With VASP (HSE06 on PBE+U geometries), we obtain for the antimony defect in GaN a transition level referenced to the VBM of 1.189 eV, an activation energy for hole capture of 0.581 eV, a base-10 logarithm of the hole capture coefficient of -12.3 cm³/s and an emitted photon energy hν of 1.78 eV.
Calculations on Ba in a 30 nm thick Ga<sub>26</sub>In<sub>10</sub>N<sub>36</sub> layer with VASP (PBE+U) yield a transition level referenced to the VBM of 1.030 eV, an E<sub>b</sub> (electron capture) of 0.324 eV and a decimal logarithm of the non-radiative Shockley–Read–Hall lifetime of -5.82 s.
Calculations on the arsenic defect in Ga<sub>30</sub>In<sub>6</sub>N<sub>36</sub> with HSE06 with charge correction, and PBE+U band edges corrected to HSE06 yield a transition level referenced to the VBM of 0.5561 eV and an emitted photon energy hν of 1.78 eV.
Calculations on the C–Ge center in Ga<sub>33</sub>In<sub>3</sub>N<sub>36</sub> with VASP (HSE06 on PBE+U geometries) yield a transition level referenced to the VBM of 0.2242 eV, an activation energy for hole capture of 0.0115 eV, an emitted photon energy hν of 2.31 eV and a radiative electron-capture coefficient C<sub>n</sub> of 4.90 10⁻¹³ cm³/s.
Calculations on Ba–P in 10 nm of Ga25In11N36 with VASP (PBE) yield a transition level referenced to the VBM of 0.9598 eV.
Calculations on the Mg–P center in Al<sub>2</sub>Ga<sub>34</sub>N<sub>36</sub> with VASP (PBE) yield a transition level referenced to the VBM of 0.6151 eV, a temperature of the DLTS peak maximum of 306 K, an emitted photon energy hν of 2.60 eV and a radiative electron-capture coefficient C<sub>n</sub> of 1.23 10⁻¹³ cm³/s.
Calculations on Ca in 400 nm of Ga14In22N36, doped to 1e17 cm⁻³ with VASP (PBE) yield a transition level referenced to the VBM of 0.1232 eV, a decimal logarithm of the non-radiative Shockley–Read–Hall lifetime of -3.01 s, a voltage under open-circuit conditions of 1.14 V and a photovoltaic efficiency of 20.7 %.
Calculations on the zinc defect in AlN with HSE06 with charge correction, and PBE+U band edges corrected to HSE06 yield a transition level referenced to the VBM of 0.9223 eV and an emitted photon energy hν of 4.18 eV.